the cobalt–molybdenum neutral-atom pair in isolation (lowest state found, impact parameter b = 0, vs. E_cm) was studied in scalar-relativistic CCSD(T) (remark: not checked against measurements; less sure, as one determinant describes the pair poorly), where its distance of closest approach (at 1 eV) equals 1.693 Å.
Within scalar-relativistic PBE0, the boron–rhodium neutral-atom pair in isolation (lowest state found, impact parameter b = 0, vs. E_cm) (remark: not checked against measurements) is found to have a distance of closest approach (at 1 eV) of 1.261 Å, a distance of closest approach (at 3 eV) of 1.219 Å, a distance of closest approach (at 10 eV) of 1.121 Å, a distance of closest approach (at 30 eV) of 0.976 Å, a distance of closest approach (at 100 eV) of 0.781 Å and a distance of closest approach (at 300 eV) of 0.581 Å.
the bromine–osmium neutral-atom pair in isolation (lowest state found, impact parameter b = 0, vs. E_cm) was studied in scalar-relativistic Hartree-Fock (remark: not checked against measurements), where its distance of closest approach (at 300 eV) equals 0.930 Å, its distance of closest approach (at 1000 eV) equals 0.686 Å and its distance of closest approach (at 3000 eV) equals 0.507 Å.
Within scalar-relativistic PBE0, the germanium–indium neutral-atom pair in isolation (lowest state found, impact parameter b = 0, vs. E_cm) (remark: not checked against measurements) is found to have a distance of closest approach (at 1 eV) of 1.973 Å, a distance of closest approach (at 3 eV) of 1.848 Å, a distance of closest approach (at 10 eV) of 1.630 Å, a distance of closest approach (at 30 eV) of 1.387 Å, a distance of closest approach (at 100 eV) of 1.119 Å and a distance of closest approach (at 300 eV) of 0.889 Å.
the lithium–hafnium neutral-atom pair in isolation (lowest state found, impact parameter b = 0, vs. E_cm) was studied in scalar-relativistic ωB97M-V (remark: not checked against measurements), where its distance of closest approach (at 300 eV) equals 0.529 Å, its distance of closest approach (at 1000 eV) equals 0.3454 Å and its distance of closest approach (at 3000 eV) equals 0.2175 Å.
the iodine–rhenium neutral-atom pair in isolation (lowest state found, impact parameter b = 0, vs. E_cm) was studied in scalar-relativistic Hartree-Fock (remark: not checked against measurements; lacks spin-orbit coupling, which matters here), where its distance of closest approach (at 1 eV) equals 2.175 Å, its distance of closest approach (at 3 eV) equals 2.069 Å, its distance of closest approach (at 10 eV) equals 1.849 Å, its distance of closest approach (at 30 eV) equals 1.594 Å and its distance of closest approach (at 100 eV) equals 1.292 Å.
Within scalar-relativistic MP2, the magnesium–lead neutral-atom pair in isolation (lowest state found, impact parameter b = 0, vs. E_cm) (remark: not checked against measurements; lacks spin-orbit coupling, which matters here) is found to have a distance of closest approach (at 1 eV) of 2.150 Å, a distance of closest approach (at 3 eV) of 1.955 Å, a distance of closest approach (at 10 eV) of 1.657 Å, a distance of closest approach (at 30 eV) of 1.359 Å and a distance of closest approach (at 100 eV) of 1.061 Å.
Within scalar-relativistic Hartree-Fock, the cobalt–lead neutral-atom pair in isolation (lowest state found, impact parameter b = 0, vs. E_cm) (remark: not checked against measurements; lacks spin-orbit coupling, which matters here) is found to have a distance of closest approach (at 3 eV) of 2.012 Å, a distance of closest approach (at 10 eV) of 1.738 Å, a distance of closest approach (at 30 eV) of 1.456 Å, a distance of closest approach (at 100 eV) of 1.162 Å and a distance of closest approach (at 300 eV) of 0.903 Å.
Within scalar-relativistic LDA, the antimony–lutetium neutral-atom pair in isolation (lowest state found, impact parameter b = 0, vs. E_cm) (remark: not checked against measurements) is found to have a distance of closest approach (at 1 eV) of 2.004 Å, a distance of closest approach (at 3 eV) of 1.923 Å, a distance of closest approach (at 10 eV) of 1.750 Å, a distance of closest approach (at 30 eV) of 1.518 Å, a distance of closest approach (at 100 eV) of 1.236 Å and a distance of closest approach (at 300 eV) of 0.977 Å.
the boron–tantalum neutral-atom pair in isolation (lowest state found, impact parameter b = 0, vs. E_cm) was studied in scalar-relativistic CCSD(T) (remark: not checked against measurements; lacks spin-orbit coupling, which matters here; less sure, as one determinant describes the pair poorly), where its distance of closest approach (at 1 eV) equals 1.498 Å, its distance of closest approach (at 3 eV) equals 1.409 Å and its distance of closest approach (at 10 eV) equals 1.256 Å.
the chlorine–rhodium neutral-atom pair in isolation (lowest state found, impact parameter b = 0, vs. E_cm) was studied in scalar-relativistic PBE0 (remark: not checked against measurements), where its distance of closest approach (at 1000 eV) equals 0.557 Å and its distance of closest approach (at 3000 eV) equals 0.3812 Å.
an isolated pair of neutral Sr and W atoms (lowest electronic state found, head-on collision, by centre-of-mass energy) was studied in scalar-relativistic PBE0 (remark: not checked against measurements), where its distance of closest approach (at 300 eV) equals 0.940 Å, its distance of closest approach (at 1000 eV) equals 0.695 Å and its distance of closest approach (at 3000 eV) equals 0.513 Å.